When Y6BiAs3S2 (space group C2/m, #12) is calculated with DFT (r2SCAN), the volume-normalized absorption cross section of a small nanosphere in water (400–700 nm) is 10 μm²/μm³ and the volume-normalized absorption cross section of a small nanosphere in water (700–1350 nm) is 16 μm²/μm³.
We ran DFT (r2SCAN) on ZrTiNi2 (space group P21/m) and found that its volume-normalized absorption cross section of a small nanosphere in water (400–700 nm) is 12 μm²/μm³ and its volume-normalized absorption cross section of a small nanosphere in water (700–1350 nm) is 4.5 μm²/μm³.
We ran DFT (r2SCAN) on Y5RuRh2 (space group Pbam, #55) and found that its volume-normalized absorption cross section of a small nanosphere in water (400–700 nm) is 13 μm²/μm³ and its volume-normalized absorption cross section of a small nanosphere in water (700–1350 nm) is 5.2 μm²/μm³.
When Ba2AuSi2 (space group C2/m, #12) is calculated with DFT (r2SCAN), the volume-normalized absorption cross section of a small nanosphere in water (400–700 nm) is 16 μm²/μm³ and the volume-normalized absorption cross section of a small nanosphere in water (700–1350 nm) is 5.9 μm²/μm³.
We ran DFT (r2SCAN) on NbMnGa2 (space group P4/mmm, #123) and found that its volume-normalized absorption cross section of a small nanosphere in water (400–700 nm) is 14 μm²/μm³ and its volume-normalized absorption cross section of a small nanosphere in water (700–1350 nm) is 4.4 μm²/μm³.
When Tm4Ni13C4 (space group Cmmm, #65) is calculated with DFT (r2SCAN), the volume-normalized absorption cross section of a small nanosphere in water (400–700 nm) is 18 μm²/μm³ and the volume-normalized absorption cross section of a small nanosphere in water (700–1350 nm) is 5.8 μm²/μm³.
When ZrTiN (space group C2/m, #12) is calculated with DFT (r2SCAN), the volume-normalized absorption cross section of a small nanosphere in water (400–700 nm) is 16 μm²/μm³ and the volume-normalized absorption cross section of a small nanosphere in water (700–1350 nm) is 5.8 μm²/μm³.
When ScPd2Pb (space group Fm-3m) is calculated with DFT (r2SCAN), the volume-normalized absorption cross section of a small nanosphere in water (400–700 nm) is 18 μm²/μm³ and the volume-normalized absorption cross section of a small nanosphere in water (700–1350 nm) is 6.2 μm²/μm³.
We ran DFT (r2SCAN) on BaAg4Al9 (space group I4/mcm, #140) and found that its volume-normalized absorption cross section of a small nanosphere in water (400–700 nm) is 12 μm²/μm³ and its volume-normalized absorption cross section of a small nanosphere in water (700–1350 nm) is 3.0 μm²/μm³.
When Sr6IrZn (space group C2/m, #12) is calculated with r2SCAN+rVV10, the volume-normalized absorption cross section of a small nanosphere in water (400–700 nm) is 49 μm²/μm³ and the volume-normalized absorption cross section of a small nanosphere in water (700–1350 nm) is 8.0 μm²/μm³.
We ran DFT (r2SCAN) on MnCoRuGe (space group F-43m, #216) and found that its volume-normalized absorption cross section of a small nanosphere in water (400–700 nm) is 8.5 μm²/μm³ and its volume-normalized absorption cross section of a small nanosphere in water (700–1350 nm) is 4.6 μm²/μm³.
When Hf3Zr3NiBi2 (space group P-62m) is calculated with DFT (r2SCAN), the volume-normalized absorption cross section of a small nanosphere in water (400–700 nm) is 14 μm²/μm³ and the volume-normalized absorption cross section of a small nanosphere in water (700–1350 nm) is 4.6 μm²/μm³.
When W5Mo (space group Cmmm) is calculated with DFT (r2SCAN), the volume-normalized absorption cross section of a small nanosphere in water (400–700 nm) is 10 μm²/μm³ and the volume-normalized absorption cross section of a small nanosphere in water (700–1350 nm) is 5.5 μm²/μm³.
We ran DFT (r2SCAN) on ScCu (space group Pnma, #62) and found that its volume-normalized absorption cross section of a small nanosphere in water (400–700 nm) is 22 μm²/μm³ and its volume-normalized absorption cross section of a small nanosphere in water (700–1350 nm) is 7.0 μm²/μm³.
When LaPdAu3 (space group P2_1/m, #11) is calculated with DFT (r2SCAN), the volume-normalized absorption cross section of a small nanosphere in water (400–700 nm) is 18 μm²/μm³ and the volume-normalized absorption cross section of a small nanosphere in water (700–1350 nm) is 6.5 μm²/μm³.
When Ba2In2Ge (space group C2/m) is calculated with DFT (r2SCAN), the volume-normalized absorption cross section of a small nanosphere in water (400–700 nm) is 18 μm²/μm³ and the volume-normalized absorption cross section of a small nanosphere in water (700–1350 nm) is 6.4 μm²/μm³.
When La2YCo2B2N3 (space group I4/mmm, #139) is calculated with DFT (r2SCAN), the volume-normalized absorption cross section of a small nanosphere in water (400–700 nm) is 17 μm²/μm³ and the volume-normalized absorption cross section of a small nanosphere in water (700–1350 nm) is 5.5 μm²/μm³.
When AgAu6In (space group Amm2, #38) is calculated with DFT (r2SCAN), the volume-normalized absorption cross section of a small nanosphere in water (400–700 nm) is 27 μm²/μm³ and the volume-normalized absorption cross section of a small nanosphere in water (700–1350 nm) is 1.6 μm²/μm³.
We ran DFT (r2SCAN) on Mg2In3Sn3 (space group Pmmm, #47) and found that its volume-normalized absorption cross section of a small nanosphere in water (400–700 nm) is 5.3 μm²/μm³ and its volume-normalized absorption cross section of a small nanosphere in water (700–1350 nm) is 1.3 μm²/μm³.
We ran DFT (r2SCAN) on La2YPd4Sn3 (space group P-4m2, #115) and found that its volume-normalized absorption cross section of a small nanosphere in water (400–700 nm) is 20 μm²/μm³ and its volume-normalized absorption cross section of a small nanosphere in water (700–1350 nm) is 7.1 μm²/μm³.
When MgAg6Zn (space group P-6m2) is calculated with DFT (r2SCAN), the volume-normalized absorption cross section of a small nanosphere in water (400–700 nm) is 21 μm²/μm³ and the volume-normalized absorption cross section of a small nanosphere in water (700–1350 nm) is 1.0 μm²/μm³.
We ran DFT (r2SCAN) on Mg5Rh2Au (space group Pbam, #55) and found that its volume-normalized absorption cross section of a small nanosphere in water (400–700 nm) is 19 μm²/μm³ and its volume-normalized absorption cross section of a small nanosphere in water (700–1350 nm) is 6.3 μm²/μm³.
When AuInSn2 (space group Cmcm, #63) is calculated with DFT (r2SCAN), the volume-normalized absorption cross section of a small nanosphere in water (400–700 nm) is 7.4 μm²/μm³ and the volume-normalized absorption cross section of a small nanosphere in water (700–1350 nm) is 2.0 μm²/μm³.
When Sr2Au2BiSb (space group P-6m2) is calculated with r2SCAN+rVV10, the volume-normalized absorption cross section of a small nanosphere in water (400–700 nm) is 13 μm²/μm³ and the volume-normalized absorption cross section of a small nanosphere in water (700–1350 nm) is 2.3 μm²/μm³.